Computed values

* Li3Cu in Fm-3m, cubic: MACE-MPA-0 (machine-learned potential) (remark: without LO-TO splitting) maximum zone-center phonon frequency (no LO-TO splitting) 359 1/cm